Simulation summary

Ni2Si (space group Pnma), randomly placed Ni atoms on Si sites, 6.2 per 100 lattice sites, or 19% of the Si sites, begun with parallel moments, atoms at rest, averaged over directions by PBEsol + Kubo-Greenwood -> residual resistivity of one spin channel alone (spin parallel to the starting moments) 160 μΩ cm, residual resistivity of one spin channel alone (spin antiparallel to the starting moments) 160 μΩ cm
amorphous Co65Ta35, melt-quenched, begun with parallel moments, atoms at rest by PBEsol + Kubo-Greenwood (remark: this method missed its lab check on glasses; from only two cells; a learned potential made the glass) -> residual resistivity of one spin channel alone (spin parallel to the starting moments) 300 μΩ cm, residual resistivity of one spin channel alone (spin antiparallel to the starting moments) 290 μΩ cm